Within r²SCAN, Li5MgZnAs3 (P3m1) is found to have a volume per atom of 16.8 A^3/atom.